DFT results

According to r2SCAN meta-GGA, a (1 0 0)-oriented surface of NbPt6Ni2 [C2/m] (d_slab = 22.0 Å) has a work function Φ of 5.08 eV. According to HSE06 hybrid DFT, In on the Ag site (In_Ag) in Ta8Ag [I4/mmm] (1-in-5 replacement) has an average DOS within approximately ±0.4 eV of the Fermi level of 0.690 states/eV per atom. At the r2SCAN meta-GGA level, a (0 1 0)-oriented surface of BaCuSn [C2/m] (d_slab = 8.7 Å) shows an average DOS within approximately ±0.2 eV of the Fermi level of 0.412 states/eV per atom. At the PBEsol+D3(BJ) level, chalcopyrite CdSnP2 shows a calculated maximum bandgap in the neighbourhood of the Fermi energy of 0.333 eV and a calculated gap between the highest occupied and lowest unoccupied levels of 0.333 eV. When it is measured, the band gap is 1.16 eV (300 K, reflectance spectra). According to r²SCAN+SOC, I substituting for Te in ScPd5Te [P4/mmm] (1 in 4) (remark: doubtful: it includes the strain energy of another functional's geometry) has a substitution energy of 1.28 eV. At the HSE06 hybrid DFT level, a (11-20)-oriented surface of KPrS2 [R-3m] (d_slab = 4.1 Å) shows an E_vac − E_CBM of 1.53 eV. According to GGA-PBEsol, the (10-10) surface of Y2Fe3Si [P63/mmc] (8.8 Å film) has an average DOS within approximately ±0.2 eV of the Fermi level of 0.996 states/eV per atom and a spin polarization P close to the Fermi level of -27.62 %. At the GW (G0W0@HSE06) level, the neutral Se vacancy (V_Se) in W2SSeTe2 [P3m1] (calculated in a cell of 24 atoms) shows a calculated maximum bandgap in the neighbourhood of the Fermi energy of 0.871 eV and a calculated gap between the highest occupied and lowest unoccupied levels of 0.871 eV. At the r2SCAN meta-GGA level, LiCd2GaSe2S2 [Fmm2] shows an average electron effective mass of 0.20 mₑ. At the vdW-DF3-opt2 level, RuB [Immm] shows an average DOS within approximately ±0.2 eV of the Fermi level of 0.307 states/eV per atom and an average v_F of 6.184 10⁵ m/s. At the r2SCAN meta-GGA level, the neutral N vacancy (V_N) (site 2 of 4) in InGa5N4As2 [Cm] (calculated in a cell of 36 atoms) shows an average outward breathing displacement of the defect's nearest neighbours of -0.110 angstrom and a maximum atomic displacement in the host lattice of 0.229 angstrom. According to GGA-PBEsol, a (110) thin film of Fe3PtNi2 (roughly 7 angstroms thick, using the ordered phase's crystallographic axes, outermost iron atoms replaced by manganese) has a work function Φ of 4.64 eV. At the BEEF-vdW level, a (10-10) thin film of CrGe (approximately 12 Å thick, with Pb on the outermost Ge sites) (remark: doubtful) shows an average DOS within approximately ±0.2 eV of the Fermi level of 0.792 states/eV per atom, a spin polarization P close to the Fermi level of 1.48 % and a maximum site-projected spin moment of 0.820 μB. At the GGA-PBEsol level, the (001) surface of Ba2Pb [Pnma] (15.9 Å film) shows a work function Φ of 2.81 eV. According to r2SCAN meta-GGA, Sb on the P site (Sb_P) in a sheet of AgP2VS6 (1-in-4 replacement) (remark: not the ground state) has a cell spin magnetic moment of 4 μB and a maximum site-projected spin moment of 1.886 μB. According to HSE06 hybrid DFT, a (1 0 0)-oriented surface of Mn2ZrGe2 [I4/mmm] (d_slab = 7.5 Å) has an average DOS within approximately ±0.2 eV of the Fermi level of 0.345 states/eV per atom, a spin polarization P close to the Fermi level of -10.15 % and a maximum site-projected spin moment of 4.331 μB.